compound, symmetry, case, functional, remark, result
RbSnInCl6, P312, -, DFT-PBEsol, without LO-TO splitting, highest Γ-point phonon frequency 256 cm⁻¹
MnSn₂, I4/mcm, "Nb dopant on a Mn site (Nb_Mn), substitution level 1/8", DFT-r2SCAN, -, density of states N(E) averaged over approximately EF ± 0.4 eV 0.600 states/eV per atom; spin polarization around the Fermi energy -26.67 %; net μ_spin per cell 22.73 μB; largest atomic spin magnetic moment 3.720 μB
HfTe₅, Cmcm, "Sc dopant on a Hf site (Sc_Hf), substitution level 1/6", r²SCAN+rVV10, -, lattice constant a 3.980 angstrom; unit cell dimension b 14.86 angstrom; unit-cell edge length c 13.68 angstrom; average bond length at the dopant site (8 nearest neighbors) 2.992 angstrom; per-atom volume change ΔV/V0 0.567 %
ZrRuNiIn, F4̄3m, "Sc dopant on a Zr site (Sc_Zr), substitution level 1/8", MACE-MPA-0 (machine-learned potential), -, ΔE_sub -0.18 eV
AuSnSb, P213, -, r²SCAN+SOC, -, density of states N(E) averaged over approximately EF ± 0.4 eV 0.326 states/eV per atom
Pb₈SSe₃Te₄, R3̄m, "neutral H interstitial (Hᵢ), 32 atoms per supercell, pure elements as reference", DFT-r2SCAN, -, ΔEf 1.32 eV
Ta2W2MoRu5, P2/m, "neutral Ta vacancy, 30-atom cell", mBEEF, -, density of states N(E) averaged over approximately EF ± 0.4 eV 0.486 states/eV per atom
Sr₅Ta₄O₁₅, P3̄m1, -, GAM, -, effective mass of electrons 0.79 m_e
SrCd₂As₂, P3̄m1, "In dopant on a Cd site (In_Cd), substitution level 1/12", BLYP, doubtful: it includes the strain energy of another functional's geometry, ΔE_sub 0.54 eV
NiVO₄, C2/c, "neutral O vacancy (Vac_O) (3-fold site), 36 atoms per supercell, pure elements as reference", DFT-PBEsol, -, ΔEf 1.30 eV
cubic Mg₂Ge, -, "Be dopant on a Mg site (Be_Mg), substitution level 1/32", mBEEF, -, ΔE_sub 1.34 eV
(001)-oriented rutile PbO₂ surface, -, slab thickness = 8.5 Å, optPBE-vdW, doubtful, vacuum work function 6.67 eV
Sr₂Pd₄CuGa₃, P4̄m2, "Zn dopant on a Pd site (Zn_Pd) (site 1 of 3), with 12.5% zinc", DFT-PBEsol, -, density of states N(E) averaged over approximately EF ± 0.4 eV 0.461 states/eV per atom
ordered In₀.₅Ga₀.₅As, Pmm2, "P dopant on an As site (P_As) (next to 3 Ga and 1 In), substitution level 1/12", rVV10, doubtful: it includes the strain energy of another functional's geometry, ΔE_sub -0.06 eV
BaMgPdZn, R3m, "In substituting for Mg, 1 in 8", DFT-r2SCAN, -, density of states N(E) averaged over approximately EF ± 0.4 eV 0.534 states/eV per atom
Mn, Pm-3n, "(111) surface, 5.4 Å film", SevenNet-l3i5 (machine-learned potential), -, γ_surf 2.81 J/m²
FeTa₂S₆, C2/m, "neutral S vacancy (V_S) (site 2 of 3), 27-site supercell", DFT (LDA), -, density of states N(E) averaged over approximately EF ± 0.4 eV 0.449 states/eV per atom; spin polarization around the Fermi energy -54.10 %; net μ_spin per cell 6.538 μB; largest atomic spin magnetic moment 2.813 μB
Sc₆SbS₄, P2₁/m, "Bi dopant on a Sb site (Bi_Sb), substitution level 1/4", DFT (LDA), -, density of states N(E) averaged over approximately EF ± 0.4 eV 0.631 states/eV per atom
Na2TiTeO6, R-3, "(11-20) surface, 5.4 Å film", DFT-r2SCAN, -, E_vac − E_CBM 3.45 eV
ScAgP₂Se₆, -, "Te dopant on a Se site (Te_Se) in a sheet, substitution level 1/18", DFT-r2SCAN, -, IP 5.83 eV
ordered Sn₀.₅Ge₁.₅O₃, R3, -, DFT-HSE06, -, median optical transition energy E_med 8.559 eV
Tc₂P₃, C2/m, "neutral C interstitial (Cᵢ), P-rich limit, 30-atom supercell", DFT-r2SCAN, -, ΔEf 3.27 eV
Ba₃Ti₂PbO₉, Amm2, "neutral Ba vacancy (V_Ba) (site 1 of 2), 30 atoms per supercell, pure elements as reference", DFT-r2SCAN, doubtful, ΔEf 9.72 eV
(112̄0)-oriented Cd₄ZnSSe₄ surface, R3m, slab thickness = 6.3 Å, HISS, -, "calculated direct gap Eg,dir 2.828 eV"